{"compound": "4H-silicon carbide", "system": "Ru at an interstitial site (Ru(i)), net spin 1 μB at charge -1 and 0 μB at charge -2", "method": "r2SCAN + one-dimensional multiphonon theory with HSE06 coupling", "remark": "the carrier changes its orbital on the way; such values missed their lab check badly, and real capture can be far faster", "direct non-radiative multiphonon capture cross-section for electrons at 300 K, defect initially in charge state -1 [cm²]": 1.7e-16}